Q: What does HSE06 + spin-orbit coupling give for conduction-band electrons in AuInSnSe3 (gold indium tin selenide) in No. 63?
A: The thermoelectric power at 300 K and a carrier density of 1e+21 cm⁻³ is -34 μV K⁻¹.

Task: estimate the r2SCAN + spin-orbit coupling result for holes in BaSr3Ge2 in Pmc21 (remark: The undoped crystal's own electrons and holes change the coefficient by 10 μV/K or more up to 10¹⁸ per cm³ at 600 K and up to 10¹⁹ at 900 K, and the second set's often at heavier doping and lower temperature too. Those values, of which some even have their sign reversed, hang on the gap, and on giving electrons and holes the same relaxation time. r2SCAN usually makes a gap too narrow. HSE06 gives these bands a gap of 0.54 eV).
Answer: thermoelectric power at 300 K and a carrier density of 1e+21 cm⁻³ 47 μV K⁻¹

Q: What does HSE06 + spin-orbit coupling give for electrons in Sr3In4Pb in Cmcm?
A: The thermoelectric power at 300 K and a carrier density of 1e+18 cm⁻³ is 3 μV K⁻¹ and the thermoelectric power at 300 K and a carrier density of 1e+19 cm⁻³ is 3 μV K⁻¹.

Task: estimate the HSE06 + spin-orbit coupling result for conduction-band electrons in SrCuSbTe3 in No. 11.
Answer: thermoelectric power at 300 K and a carrier density of 1e+21 cm⁻³ -28 μV K⁻¹

Task: estimate the HSE06 + spin-orbit coupling result for electrons in Ba3Ir(CN)3 in P63/m.
Answer: thermoelectric power at 300 K and a carrier density of 1e+21 cm⁻³ -22 μV K⁻¹

Q: What does r2SCAN + spin-orbit coupling give for conduction-band electrons in Li2SnF6 (lithium tin fluoride) in No. 136?
A: The thermoelectric power at 300 K and a carrier density of 1e+21 cm⁻³ is -26 μV K⁻¹.

Q: What does HSE06 + spin-orbit coupling give for conduction-band electrons in Sr3SbBO3 in No. 194?
A: The thermoelectric power at 300 K and a carrier density of 1e+18 cm⁻³ is -573 μV K⁻¹, the thermoelectric power at 300 K and a carrier density of 1e+19 cm⁻³ is -376 μV K⁻¹, the thermoelectric power at 300 K and a carrier density of 1e+20 cm⁻³ is -190 μV K⁻¹ and the thermoelectric power at 300 K and a carrier density of 1e+21 cm⁻³ is -62 μV K⁻¹.

Task: estimate the HSE06 + spin-orbit coupling result for hole transport in Cu2MgSnSe4 (copper magnesium tin selenide) in No. 111.
Answer: thermoelectric power at 300 K and a carrier density of 1e+18 cm⁻³ 509 μV K⁻¹, thermoelectric power at 300 K and a carrier density of 1e+19 cm⁻³ 314 μV K⁻¹, thermoelectric power at 300 K and a carrier density of 1e+20 cm⁻³ 143 μV K⁻¹ and thermoelectric power at 300 K and a carrier density of 1e+21 cm⁻³ 60 μV K⁻¹